Calculated properties

- MnCrSi2 in P2_1: r²SCAN density 5.691 g/cm³, mean distance to the nearest neighbour 2.314 Å, lattice constant a 4.565 Å, lattice constant b 4.567 Å, lattice constant c 4.566 Å, β of the conventional cell 90.19 °
- C2H8ClNOSn in P-1: r2SCAN+D3(BJ) density 2.240 g/cm³, mean distance to the nearest neighbour 1.368 Å, lattice constant a 5.630 Å, lattice constant b 6.815 Å, lattice constant c 8.796 Å, mean distance from the Sn site to its 2 nearest neighbours 1.683 Å
- HfCrIr2 in P2/m: GGA-PBEsol density 17.20 g/cm³, mean distance to the nearest neighbour 2.530 Å, lattice constant a 4.495 Å, lattice constant b 2.846 Å, lattice constant c 9.300 Å, β of the conventional cell 93.71 °
- SrAgSn in P-62m: r²SCAN density 6.474 g/cm³, mean distance to the nearest neighbour 3.078 Å, lattice constant a 8.021 Å, lattice constant c 4.339 Å, mean distance from the Sn site to its 12 nearest neighbours 3.357 Å